Computed values

gas-phase formation of WO(SiCl₃)Cl₃ and HCl from WOCl₄ and SiHCl₃ by silylation by transition-state theory with Eckart tunneling on r2SCAN-D4//ωB97X-D3(BJ) (remark: not checked against measurements) => base-10 logarithm of the limiting high-pressure rate constant k_∞ in cm³ molecule⁻¹ s⁻¹ at 100 °C -35.3, base-10 logarithm of the limiting high-pressure rate constant k_∞ in cm³ molecule⁻¹ s⁻¹ at 200 °C -31.1, base-10 logarithm of the limiting high-pressure rate constant k_∞ in cm³ molecule⁻¹ s⁻¹ at 300 °C -28.2, base-10 logarithm of the limiting high-pressure rate constant k_∞ in cm³ molecule⁻¹ s⁻¹ at 400 °C -26.2
gas-phase ligand exchange Cu(Me-amd) + BH3 → CuH + BH2N(C(CH3)(NCH3))(CH3), Me-amd: N,N'-dimethylacetamidinate by transition-state theory with Eckart tunneling on ωB97M-V//ωB97X-D3(BJ) (remark: not checked against measurements; in ωB97M-V at 300 °C it's limited by collisions, so only an upper bound; overstated, as the saddle lies below the reactants; the pair may be trapped as a complex) => base-10 logarithm of the limiting high-pressure rate constant k_∞ in cm³ molecule⁻¹ s⁻¹ at 100 °C -9.2, base-10 logarithm of the limiting high-pressure rate constant k_∞ in cm³ molecule⁻¹ s⁻¹ at 200 °C -9.2, base-10 logarithm of the limiting high-pressure rate constant k_∞ in cm³ molecule⁻¹ s⁻¹ at 300 °C -9.1, base-10 logarithm of the limiting high-pressure rate constant k_∞ in cm³ molecule⁻¹ s⁻¹ at 400 °C -9.1
the gas-phase reaction CH3CH2SH + SiH(OSiH3)3 → H2 + Si(OSiH3)3(SCH2CH3), second reactant: a molecular model of a hydride; surface modeled: silica by transition-state theory with Eckart tunneling on ωB97M-V//ωB97X-D3(BJ) (remark: not checked against measurements) => base-10 logarithm of the limiting high-pressure rate constant k_∞ in cm³ molecule⁻¹ s⁻¹ at 100 °C -42.5, base-10 logarithm of the limiting high-pressure rate constant k_∞ in cm³ molecule⁻¹ s⁻¹ at 200 °C -37.0, base-10 logarithm of the limiting high-pressure rate constant k_∞ in cm³ molecule⁻¹ s⁻¹ at 300 °C -33.4, base-10 logarithm of the limiting high-pressure rate constant k_∞ in cm³ molecule⁻¹ s⁻¹ at 400 °C -30.7
the gas-phase abstraction Ru(C6H6)(chd) + NH2 → Ru(cyclo[CH2CHCHCHCHCH])(C6H6) + NH3, chd: 1,3-cyclohexadiene by transition-state theory with Eckart tunneling on PBE0-D3(BJ)//ωB97X-D3(BJ) (remark: not checked against measurements) => base-10 logarithm of the limiting high-pressure rate constant k_∞ in cm³ molecule⁻¹ s⁻¹ at 100 °C -13.6, base-10 logarithm of the limiting high-pressure rate constant k_∞ in cm³ molecule⁻¹ s⁻¹ at 200 °C -13.6, base-10 logarithm of the limiting high-pressure rate constant k_∞ in cm³ molecule⁻¹ s⁻¹ at 300 °C -13.6, base-10 logarithm of the limiting high-pressure rate constant k_∞ in cm³ molecule⁻¹ s⁻¹ at 400 °C -13.5
gas-phase reaction Ga(C₂H₅)₃ + HCOOH → Ga(C₂H₅)₂(HCOO) + C₂H₆ by transition-state theory with Eckart tunneling on r2SCAN-D4//ωB97X-D3(BJ) (remark: the same calculation in ωB97M-V missed its lab check on rates; overstated, as the saddle lies below the reactants) => base-10 logarithm of the limiting high-pressure rate constant k_∞ in cm³ molecule⁻¹ s⁻¹ at 100 °C -9.5, base-10 logarithm of the limiting high-pressure rate constant k_∞ in cm³ molecule⁻¹ s⁻¹ at 200 °C -10.1, base-10 logarithm of the limiting high-pressure rate constant k_∞ in cm³ molecule⁻¹ s⁻¹ at 300 °C -10.8, base-10 logarithm of the limiting high-pressure rate constant k_∞ in cm³ molecule⁻¹ s⁻¹ at 400 °C -11.4
gas-phase reaction BCl₃ + NH₃ → BCl₂NH₂ + HCl by transition-state theory with Eckart tunneling on r2SCAN-D4//ωB97X-D3(BJ) (remark: the same calculation in ωB97M-V missed its lab check on rates) => base-10 logarithm of the limiting high-pressure rate constant k_∞ in cm³ molecule⁻¹ s⁻¹ at 100 °C -14.0, base-10 logarithm of the limiting high-pressure rate constant k_∞ in cm³ molecule⁻¹ s⁻¹ at 200 °C -13.8, base-10 logarithm of the limiting high-pressure rate constant k_∞ in cm³ molecule⁻¹ s⁻¹ at 300 °C -13.6, base-10 logarithm of the limiting high-pressure rate constant k_∞ in cm³ molecule⁻¹ s⁻¹ at 400 °C -13.5
the gas-phase reaction MoO2Br2 + Si(OH)2(OSiH3)2 → MoO2(OSi(OH)(OSiH3)2)Br + HBr, second reactant: a molecular model of a geminal silanol; surface modeled: silica by transition-state theory with Eckart tunneling on PW6B95-D3(BJ)//ωB97X-D3(BJ) (remark: not checked against measurements; another of the model's groups binds in the highest saddle, which may lie too low) => base-10 logarithm of the limiting high-pressure rate constant k_∞ in cm³ molecule⁻¹ s⁻¹ at 100 °C -21.3, base-10 logarithm of the limiting high-pressure rate constant k_∞ in cm³ molecule⁻¹ s⁻¹ at 200 °C -20.4, base-10 logarithm of the limiting high-pressure rate constant k_∞ in cm³ molecule⁻¹ s⁻¹ at 300 °C -19.8, base-10 logarithm of the limiting high-pressure rate constant k_∞ in cm³ molecule⁻¹ s⁻¹ at 400 °C -19.3
gas-phase reaction Hf(CH3O)3Cp + cyclo[OSiH2OSiH2OSiH2] → Hf(OSiH2OSiH2OSiH2OCH3)(CH3O)2Cp, second reactant: a molecular model of a siloxane ring of three Si; surface modeled: silica by transition-state theory with Eckart tunneling on ωB97M-V//ωB97X-D3(BJ) (remark: not checked against measurements; overstated, as the saddle lies below the reactants) => base-10 logarithm of the limiting high-pressure rate constant k_∞ in cm³ molecule⁻¹ s⁻¹ at 100 °C -12.3, base-10 logarithm of the limiting high-pressure rate constant k_∞ in cm³ molecule⁻¹ s⁻¹ at 200 °C -13.3, base-10 logarithm of the limiting high-pressure rate constant k_∞ in cm³ molecule⁻¹ s⁻¹ at 300 °C -13.9, base-10 logarithm of the limiting high-pressure rate constant k_∞ in cm³ molecule⁻¹ s⁻¹ at 400 °C -14.2
gas-phase ligand exchange WH2Cp2 + SiH2Cl2 → WHCp2Cl + SiH3Cl by transition-state theory with Eckart tunneling on PW6B95-D3(BJ)//ωB97X-D3(BJ) (remark: not checked against measurements) => base-10 logarithm of the limiting high-pressure rate constant k_∞ in cm³ molecule⁻¹ s⁻¹ at 100 °C -32.7, base-10 logarithm of the limiting high-pressure rate constant k_∞ in cm³ molecule⁻¹ s⁻¹ at 200 °C -28.9, base-10 logarithm of the limiting high-pressure rate constant k_∞ in cm³ molecule⁻¹ s⁻¹ at 300 °C -26.3, base-10 logarithm of the limiting high-pressure rate constant k_∞ in cm³ molecule⁻¹ s⁻¹ at 400 °C -24.5
gas-phase reaction Hf(CH3O)(MeCp)2(CH3) + Si(NH2)4 → Hf(NHSi(NH2)3)(CH3O)(MeCp)(CH3) + MeCpH, second reactant: a molecular model of an amino group; surface modeled: silicon nitride; MeCpH: 1-methylcyclopentadiene by transition-state theory with Eckart tunneling on PW6B95-D3(BJ)//ωB97X-D3(BJ) (remark: not checked against measurements; another of the model's groups binds in the highest saddle, which may lie too low) => base-10 logarithm of the limiting high-pressure rate constant k_∞ in cm³ molecule⁻¹ s⁻¹ at 100 °C -27.8, base-10 logarithm of the limiting high-pressure rate constant k_∞ in cm³ molecule⁻¹ s⁻¹ at 200 °C -25.6, base-10 logarithm of the limiting high-pressure rate constant k_∞ in cm³ molecule⁻¹ s⁻¹ at 300 °C -24.0, base-10 logarithm of the limiting high-pressure rate constant k_∞ in cm³ molecule⁻¹ s⁻¹ at 400 °C -22.9
exchange reaction Co(CH₂CHCH₂)(CO)₃(g) + AlCl₃(g) → CoCl(CO)₃(g) + Al(CH₂CHCH₂)Cl₂(g) by transition-state theory with Eckart tunneling on PW6B95-D3(BJ)//ωB97X-D3(BJ) (ωB97X-V for some structures) (remark: not checked against measurements; needs a change of spin, so may be far slower; overstated, as the saddle lies below the reactants) => log10 of the singlet-channel high-pressure limiting rate coefficient in cm³ molecule⁻¹ s⁻¹ at 100 °C -14.5, log10 of the singlet-channel high-pressure limiting rate coefficient in cm³ molecule⁻¹ s⁻¹ at 200 °C -13.8, log10 of the singlet-channel high-pressure limiting rate coefficient in cm³ molecule⁻¹ s⁻¹ at 300 °C -14.0, log10 of the singlet-channel high-pressure limiting rate coefficient in cm³ molecule⁻¹ s⁻¹ at 400 °C -14.1
the gas-phase reaction Si(OCH3)3(CH2CH2CH3) + Si(OH)(CH3)(OSiH3)2 → Si(CH3)(OSiH3)2(OSi(OCH3)2(CH2CH2CH3)) + CH3OH, second reactant: a molecular model of a silanol beside a methyl; surface modeled: a low-k organosilicate by transition-state theory with Eckart tunneling on ωB97M-V//ωB97X-D3(BJ) (remark: not checked against measurements) => base-10 logarithm of the limiting high-pressure rate constant k_∞ in cm³ molecule⁻¹ s⁻¹ at 100 °C -26.2, base-10 logarithm of the limiting high-pressure rate constant k_∞ in cm³ molecule⁻¹ s⁻¹ at 200 °C -24.6, base-10 logarithm of the limiting high-pressure rate constant k_∞ in cm³ molecule⁻¹ s⁻¹ at 300 °C -23.5, base-10 logarithm of the limiting high-pressure rate constant k_∞ in cm³ molecule⁻¹ s⁻¹ at 400 °C -22.7
gas-phase reaction Al(CH3)3 + Si(NH2)(OSiH3)3 → Al(NHSi(OSiH3)3)(CH3)2 + CH4, second reactant: a molecular model of an amino group on oxide; surface modeled: silicon oxynitride by transition-state theory with Eckart tunneling on PBE0-D3(BJ)//ωB97X-D3(BJ) (remark: not checked against measurements) => base-10 logarithm of the limiting high-pressure rate constant k_∞ in cm³ molecule⁻¹ s⁻¹ at 100 °C -16.1, base-10 logarithm of the limiting high-pressure rate constant k_∞ in cm³ molecule⁻¹ s⁻¹ at 200 °C -16.2, base-10 logarithm of the limiting high-pressure rate constant k_∞ in cm³ molecule⁻¹ s⁻¹ at 300 °C -16.2, base-10 logarithm of the limiting high-pressure rate constant k_∞ in cm³ molecule⁻¹ s⁻¹ at 400 °C -16.2
abstraction InCl₃(g) + H(g) → InCl₂(g) + HCl(g) by transition-state theory with Eckart tunneling on PBE0-D3(BJ)//ωB97X-D3(BJ) (remark: overstated, as the saddle lies below the reactants) => base-10 logarithm of the limiting high-pressure rate constant k_∞ in cm³ molecule⁻¹ s⁻¹ at 100 °C -9.7, base-10 logarithm of the limiting high-pressure rate constant k_∞ in cm³ molecule⁻¹ s⁻¹ at 200 °C -9.8, base-10 logarithm of the limiting high-pressure rate constant k_∞ in cm³ molecule⁻¹ s⁻¹ at 300 °C -9.9, base-10 logarithm of the limiting high-pressure rate constant k_∞ in cm³ molecule⁻¹ s⁻¹ at 400 °C -9.9
gas-phase reaction WF6 + cyclo[OSiH2OSiH2OSiH2] → W(OSiH2OSiH2OSiH2F)F5, second reactant: a molecular model of a siloxane ring of three Si; surface modeled: silica by transition-state theory with Eckart tunneling on PBE0-D3(BJ)//ωB97X-D3(BJ) (remark: not checked against measurements; part of the path wasn't followed, so the barrier may be higher) => base-10 logarithm of the limiting high-pressure rate constant k_∞ in cm³ molecule⁻¹ s⁻¹ at 100 °C -25.8, base-10 logarithm of the limiting high-pressure rate constant k_∞ in cm³ molecule⁻¹ s⁻¹ at 200 °C -23.4, base-10 logarithm of the limiting high-pressure rate constant k_∞ in cm³ molecule⁻¹ s⁻¹ at 300 °C -21.8, base-10 logarithm of the limiting high-pressure rate constant k_∞ in cm³ molecule⁻¹ s⁻¹ at 400 °C -20.7
gas-phase oxidative-addition pathway from RhH(CO)₃ + SiH₂Cl₂ to RhH(SiH₂Cl)Cl(CO)₃ by transition-state theory with Eckart tunneling on CCSD(T)//ωB97X-D3(BJ) (remark: the same calculation in ωB97M-V missed its lab check on rates; may be far slower at low pressure; its basis overbinds saddles with such heavy atoms, so the barrier is probably too low) => base-10 logarithm of the limiting high-pressure rate constant k_∞ in cm³ molecule⁻¹ s⁻¹ at 100 °C -23.7, base-10 logarithm of the limiting high-pressure rate constant k_∞ in cm³ molecule⁻¹ s⁻¹ at 200 °C -22.0, base-10 logarithm of the limiting high-pressure rate constant k_∞ in cm³ molecule⁻¹ s⁻¹ at 300 °C -20.8, base-10 logarithm of the limiting high-pressure rate constant k_∞ in cm³ molecule⁻¹ s⁻¹ at 400 °C -19.9
gas-phase formation of W(SiCl₃)Cl₄ and HCl from WCl₅ and SiHCl₃ by silylation by transition-state theory with Eckart tunneling on PBE0-D3(BJ)//ωB97X-D3(BJ) (ωB97X-V for some structures) (remark: not checked against measurements; strong spin-orbit coupling is left out) => base-10 logarithm of the limiting high-pressure rate constant k_∞ in cm³ molecule⁻¹ s⁻¹ at 100 °C -30.2, base-10 logarithm of the limiting high-pressure rate constant k_∞ in cm³ molecule⁻¹ s⁻¹ at 200 °C -26.9, base-10 logarithm of the limiting high-pressure rate constant k_∞ in cm³ molecule⁻¹ s⁻¹ at 300 °C -24.7, base-10 logarithm of the limiting high-pressure rate constant k_∞ in cm³ molecule⁻¹ s⁻¹ at 400 °C -23.1
gas-phase reaction In(CH₃)₃ + HI → In(CH₃)₂I + CH₄ by transition-state theory with Eckart tunneling on ωB97M-V//ωB97X-D3(BJ) (remark: this method missed its lab check on rates) => base-10 logarithm of the limiting high-pressure rate constant k_∞ in cm³ molecule⁻¹ s⁻¹ at 100 °C -16.1, base-10 logarithm of the limiting high-pressure rate constant k_∞ in cm³ molecule⁻¹ s⁻¹ at 200 °C -15.6, base-10 logarithm of the limiting high-pressure rate constant k_∞ in cm³ molecule⁻¹ s⁻¹ at 300 °C -15.2, base-10 logarithm of the limiting high-pressure rate constant k_∞ in cm³ molecule⁻¹ s⁻¹ at 400 °C -14.9
the gas-phase ligand exchange SiH3N(CH3)2 + Al(C2H5)3 → SiH3CH2CH3 + Al(N(CH3)2)(C2H5)2 by transition-state theory with Eckart tunneling on ωB97M-V//ωB97X-D3(BJ) (remark: not checked against measurements; overstated, as the saddle lies below the reactants) => base-10 logarithm of the limiting high-pressure rate constant k_∞ in cm³ molecule⁻¹ s⁻¹ at 100 °C -17.9, base-10 logarithm of the limiting high-pressure rate constant k_∞ in cm³ molecule⁻¹ s⁻¹ at 200 °C -17.6, base-10 logarithm of the limiting high-pressure rate constant k_∞ in cm³ molecule⁻¹ s⁻¹ at 300 °C -17.4, base-10 logarithm of the limiting high-pressure rate constant k_∞ in cm³ molecule⁻¹ s⁻¹ at 400 °C -17.2
gas-phase reaction between BBr₃ and SiCl₂ yielding the insertion product BBr₂SiBrCl₂ by transition-state theory with Eckart tunneling on PBE0-D3(BJ)//ωB97X-D3(BJ) (remark: the same calculation in ωB97M-V missed its lab check on rates; overstated, as the saddle lies below the reactants; may be far slower at low pressure) => base-10 logarithm of the limiting high-pressure rate constant k_∞ in cm³ molecule⁻¹ s⁻¹ at 100 °C -12.5, base-10 logarithm of the limiting high-pressure rate constant k_∞ in cm³ molecule⁻¹ s⁻¹ at 200 °C -12.9, base-10 logarithm of the limiting high-pressure rate constant k_∞ in cm³ molecule⁻¹ s⁻¹ at 300 °C -13.2, base-10 logarithm of the limiting high-pressure rate constant k_∞ in cm³ molecule⁻¹ s⁻¹ at 400 °C -13.4
the gas-phase reaction HfCl4 + Si(OH)(CH3)(OSiH3)2 → Hf(OSi(CH3)(OSiH3)2)Cl3 + HCl, second reactant: a molecular model of a silanol beside a methyl; surface modeled: a low-k organosilicate by transition-state theory with Eckart tunneling on PW6B95-D3(BJ)//ωB97X-D3(BJ) (remark: not checked against measurements; another of the model's groups binds in the highest saddle, which may lie too low; overstated, as the saddle lies below the reactants) => base-10 logarithm of the limiting high-pressure rate constant k_∞ in cm³ molecule⁻¹ s⁻¹ at 100 °C -12.8, base-10 logarithm of the limiting high-pressure rate constant k_∞ in cm³ molecule⁻¹ s⁻¹ at 200 °C -13.6, base-10 logarithm of the limiting high-pressure rate constant k_∞ in cm³ molecule⁻¹ s⁻¹ at 300 °C -14.1, base-10 logarithm of the limiting high-pressure rate constant k_∞ in cm³ molecule⁻¹ s⁻¹ at 400 °C -14.4
gas-phase reaction Si(CH3)3(NHSi(CH3)3) + C6H5OH → Si(CH3)3(OC6H5) + Si(CH3)3(NH2), second reactant: a molecular model of a phenolic hydroxyl; surface modeled: an oxidised carbon mask, or a resist by transition-state theory with Eckart tunneling on PBE0-D3(BJ)//ωB97X-D3(BJ) (remark: not checked against measurements; part of the path wasn't followed, so the barrier may be higher) => base-10 logarithm of the limiting high-pressure rate constant k_∞ in cm³ molecule⁻¹ s⁻¹ at 100 °C -27.2, base-10 logarithm of the limiting high-pressure rate constant k_∞ in cm³ molecule⁻¹ s⁻¹ at 200 °C -25.0, base-10 logarithm of the limiting high-pressure rate constant k_∞ in cm³ molecule⁻¹ s⁻¹ at 300 °C -23.5, base-10 logarithm of the limiting high-pressure rate constant k_∞ in cm³ molecule⁻¹ s⁻¹ at 400 °C -22.5
exchange reaction GeCl₄(g) + Al(C₂H₅)₃(g) → GeCl₃CH₂CH₃(g) + Al(C₂H₅)₂Cl(g) by transition-state theory with Eckart tunneling on PW6B95-D3(BJ)//ωB97X-D3(BJ) (remark: not checked against measurements) => base-10 logarithm of the limiting high-pressure rate constant k_∞ in cm³ molecule⁻¹ s⁻¹ at 100 °C -21.2, base-10 logarithm of the limiting high-pressure rate constant k_∞ in cm³ molecule⁻¹ s⁻¹ at 200 °C -20.1, base-10 logarithm of the limiting high-pressure rate constant k_∞ in cm³ molecule⁻¹ s⁻¹ at 300 °C -19.3, base-10 logarithm of the limiting high-pressure rate constant k_∞ in cm³ molecule⁻¹ s⁻¹ at 400 °C -18.7
gas-phase reaction Hf(CH3O)3Cp + SiF(OH)(OSiH3)2 → Hf(OSiF(OSiH3)2)(CH3O)3 + CpH, second reactant: a molecular model of a silanol beside a fluoride; surface modeled: silica by transition-state theory with Eckart tunneling on PW6B95-D3(BJ)//ωB97X-D3(BJ) (remark: not checked against measurements) => base-10 logarithm of the limiting high-pressure rate constant k_∞ in cm³ molecule⁻¹ s⁻¹ at 100 °C -21.8, base-10 logarithm of the limiting high-pressure rate constant k_∞ in cm³ molecule⁻¹ s⁻¹ at 200 °C -21.2, base-10 logarithm of the limiting high-pressure rate constant k_∞ in cm³ molecule⁻¹ s⁻¹ at 300 °C -20.7, base-10 logarithm of the limiting high-pressure rate constant k_∞ in cm³ molecule⁻¹ s⁻¹ at 400 °C -20.3